DFT results

formula & system & method & remark & result \\
\hline
a-HfO$_2$ (6.7 OH/nm²) & reaction O-H* + MoO2Cl2 → O-MoO2Cl* + HCl at a full inhibitor layer of trimethoxy(propyl)silane (bound by Si(nPr)(OMe)3 + H* → SiC5H13O2* + CH4O; 2.5 per nm²), less one molecule per cell,, at a gas pressure of 10 Pa, in a 1.19 nm² simulation cell & transition-state theory on optB88-vdW//r2SCAN+rVV10 & not checked against measurements; one patch of a glass that a learned potential made; the separated products may be too high; with estimated vibrations & Arrhenius activation energy of desorption of the gaseous product (400 °C) 0.38 eV; log10 of the rate constant of desorption of the gaseous product in s⁻¹ (400 °C) 12.9 \\
a-Ta$_2$O$_5$ (4.7 OH/nm²) & reaction O-H* + Hf(NEtMe)4 → O-Hf(NEtMe)3* + HNEtMe (Hf(NEtMe)4 = tetrakis(ethylmethylamido)hafnium), at a gas pressure of 10 Pa, in a 1.27 nm² simulation cell & transition-state theory on optB88-vdW//r2SCAN+rVV10 & not checked against measurements; an upper limit; one patch of a glass that a learned potential made; the slab has a lower form & Arrhenius activation energy of desorption of the gaseous product (250 °C) 1.03 eV; log10 of the rate constant of desorption of the gaseous product in s⁻¹ (250 °C) 8.4 \\
a-TiO$_2$ (4.1 OH/nm²) & reaction O-H* + Ti(NMe2)4 → O-Ti(NMe2)3* + HNMe2 (Ti(NMe2)4 = tetrakis(dimethylamido)titanium) at a full inhibitor layer of aniline (bound by aniline + OH* → C6H6N* + H2O; 2.7 per nm²), at a gas pressure of 10 Pa, in a 1.46 nm² simulation cell & transition-state theory on HSE06-D3(BJ)//r2SCAN+rVV10 & not checked against measurements; a surface atom is drawn up, over an unknown barrier; one patch of a glass that a learned potential made; with estimated vibrations & Arrhenius activation energy of desorption of the gaseous product (250 °C) 1.09 eV; log10 of the rate constant of desorption of the gaseous product in s⁻¹ (250 °C) 7.7 \\
AlN(0001) with 0.75 ML NH$_2$ + 0.25 ML NH$_3$ on the surface Al atoms & reaction Ru(chd)(CO)3 → Ru(chd)(CO)2* + CO (Ru(chd)(CO)3 = tricarbonyl(1,3-cyclohexadiene)ruthenium), at a gas pressure of 10 Pa, in a 1.00 nm² simulation cell & transition-state theory on r2SCAN+rVV10 & not checked against measurements; the polar slab has an unscreened field & Arrhenius activation energy of desorption of the gaseous product (250 °C) 0.13 eV; log10 of the prefactor of desorption of the gaseous product in s⁻¹ (250 °C) 14.2; log10 of the rate constant of desorption of the gaseous product in s⁻¹ (250 °C) 12.9 \\
clean molybdenum (110) surface & reaction C6H9* + H2 → hexyne + H* at a full inhibitor layer of 3-hexyne (bound by hexyne → C6H9* + ½ H2; 3.3 per nm²), at a gas pressure of 10 Pa, in a 1.54 nm² simulation cell & transition-state theory on rev-vdW-DF2//r2SCAN+rVV10 & r2SCAN+rVV10 missed its lab check on layers' densities and losses; the reference surface relaxed to a lower form & Arrhenius activation energy of desorption of the gaseous product (250 °C) 2.65 eV; log10 of the rate constant of desorption of the gaseous product in s⁻¹ (250 °C) -5.1 \\
amorphous SiO$_2$ with a methylated surface, used as a model of SiOCH, having 2.8 Si-CH$_3$ and 1.4 OH per square nanometer & reaction O-H* + SiMe2Cl2 → O-SiMe2Cl* + HCl (SiMe2Cl2 = dichlorodimethylsilane), at a gas pressure of 10 Pa, in a 1.45 nm² simulation cell & transition-state theory on HSE06-D3(BJ)//r2SCAN+rVV10 & not checked against measurements; one patch of a glass that a learned potential made; the slab may have a lower form & Arrhenius activation energy of desorption of the gaseous product (250 °C) 0.25 eV; log10 of the rate constant of desorption of the gaseous product in s⁻¹ (250 °C) 12.2 \\
a-Al$_2$O$_3$ (7.2 OH/nm²) & reaction [CH3O3S]* + MoCl5 → Cl* + [CH3O3S]MoCl4 at a full inhibitor layer of methanesulfonic acid (bound by MeSO3H + OH* → CH3SO3* + H2O; 3.6 per nm²), at a gas pressure of 10 Pa, in a 1.11 nm² simulation cell & transition-state theory on HSE06-D3(BJ)//r2SCAN+rVV10 & not checked against measurements; in the adsorbed product the ligand only bridges to the surface; one patch of a glass that a learned potential made; the slab has a lower form; with estimated vibrations & Arrhenius activation energy of desorption of the gaseous product (400 °C) 1.55 eV; log10 of the rate constant of desorption of the gaseous product in s⁻¹ (400 °C) 9.1 \\
non-crystalline Si$_3$N$_4$ with 4.3 surface NH$_2$ and 4.3 surface NH per square nanometer & reaction NH2* + phenol → OPh* + NH3, at a gas pressure of 10 Pa, in a 1.16 nm² simulation cell & transition-state theory on r2SCAN+rVV10 & not checked against measurements; its edge-sharing tetrahedra may be unusually reactive; one patch of a glass that a learned potential made; the slab has a lower form; with estimated vibrations & Arrhenius activation energy of desorption of the gaseous product (250 °C) 0.45 eV; log10 of the prefactor of desorption of the gaseous product in s⁻¹ (250 °C) 16.2; log10 of the rate constant of desorption of the gaseous product in s⁻¹ (250 °C) 11.9 \\
TiN(111) surface with a full O monolayer at bulk-continuation N sites, one in three O present as O-H & reaction O-H* + TiCl4 → O-TiCl3* + HCl, at a gas pressure of 10 Pa, in a 0.93 nm² simulation cell & transition-state theory on r2SCAN+rVV10 & not checked against measurements; a structure isn't fully relaxed & Arrhenius activation energy of desorption of the gaseous product (250 °C) 0.13 eV; log10 of the prefactor of desorption of the gaseous product in s⁻¹ (250 °C) 13.8; log10 of the rate constant of desorption of the gaseous product in s⁻¹ (250 °C) 12.6 \\
clean copper (111) surface & reaction C4H9S* + H2 → BuSH + H* at a full inhibitor layer of butanethiol (bound by BuSH → C4H9S* + ½ H2; 6.1 per nm²), at a gas pressure of 10 Pa, in a 1.48 nm² simulation cell & transition-state theory on optB88-vdW//r2SCAN+rVV10 & r2SCAN+rVV10 missed its lab check on layers' densities and losses & Arrhenius activation energy of desorption of the gaseous product (250 °C) 0.86 eV; log10 of the rate constant of desorption of the gaseous product in s⁻¹ (250 °C) 9.7 \\
amorphous MoO$_3$ with an OH density of 4.1 nm⁻², as a model of native Mo oxide & reaction O-H* + Hf(NMe2)4 → O-Hf(NMe2)3* + HNMe2 (Hf(NMe2)4 = tetrakis(dimethylamido)hafnium) at a full inhibitor layer of aniline (bound by aniline + OH* → C6H6N* + H2O; 2.7 per nm²), less one molecule per cell,, at a gas pressure of 10 Pa, in a 1.46 nm² simulation cell & transition-state theory on rev-vdW-DF2//r2SCAN+rVV10 & not checked against measurements; one patch of a glass that a learned potential made; with estimated vibrations & Arrhenius activation energy of desorption of the gaseous product (250 °C) 0.73 eV; log10 of the rate constant of desorption of the gaseous product in s⁻¹ (250 °C) 11.7 \\
amorphous Si$_2$N$_2$O surface terminated with 1.7 NH$_2$, 3.4 OH and 3.4 NH groups per nm² & reaction N-H* + GeCl4 → N-GeCl3* + HCl, at a gas pressure of 10 Pa, in a 1.18 nm² simulation cell & transition-state theory on r2SCAN+rVV10 & not checked against measurements; its edge-sharing tetrahedra may be unusually reactive; one patch of a glass that a learned potential made; the slab has a lower form & Arrhenius activation energy of desorption of the gaseous product (250 °C) 0.34 eV; log10 of the prefactor of desorption of the gaseous product in s⁻¹ (250 °C) 15.1; log10 of the rate constant of desorption of the gaseous product in s⁻¹ (250 °C) 11.8 \\
Cu$_2$O(100) with 5.6 bridging OH/nm² (model of native copper oxide) & reaction O-H* + Ru(EtCp)(dmpd) → O-Ru(EtCp)* + Hdmpd (Ru(EtCp)(dmpd) = (2,4-dimethylpentadienyl)(ethylcyclopentadienyl)ruthenium), at a gas pressure of 10 Pa, in a 1.43 nm² simulation cell & transition-state theory on HSE06-D3(BJ)//r2SCAN+rVV10 & not checked against measurements & Arrhenius activation energy of desorption of the gaseous product (250 °C) 0.74 eV; log10 of the rate constant of desorption of the gaseous product in s⁻¹ (250 °C) 12.5 \\
hydroxylated monoclinic ZrO2(-111), with 4.5 bridging OH per nm² & reaction O-H* + Hf(MeCp)2Me(OMe) → O-Hf(MeCp)2Me* + MeOH (Hf(MeCp)2Me(OMe) = methoxo(methyl)bis(methylcyclopentadienyl)hafnium), 1.33 nm² cell, gas at 10 Pa & transition-state theory on HSE06-D3(BJ)//r2SCAN+rVV10 & not checked against measurements & Arrhenius activation energy of desorption of the gaseous product (250 °C) 0.60 eV; log10 of the rate constant of desorption of the gaseous product in s⁻¹ (250 °C) 11.4 \\
amorphous WO3 with 4.1 OH per nm² (a model of tungsten's native oxide) & reaction O-H* + MoCl5 → O-MoCl4* + HCl at a full inhibitor layer of (dimethylamino)trimethylsilane (bound by SiMe3(NMe2) + H* → SiC3H9* + C2H7N; 2.7 per nm²), less one molecule per cell,, 1.46 nm² cell, gas at 10 Pa & transition-state theory on HSE06-D3(BJ)//r2SCAN+rVV10 & not checked against measurements; a product has no bond to the surface, and might desorb; a surface atom is drawn up, over an unknown barrier; its electronic state is in doubt; may be too low, as electrons probably enter the slab's coarsely sampled conduction band; one patch of a glass that a learned potential made; with estimated vibrations & Arrhenius activation energy of desorption of the gaseous product (400 °C) 0.23 eV; log10 of the rate constant of desorption of the gaseous product in s⁻¹ (400 °C) 13.0 \\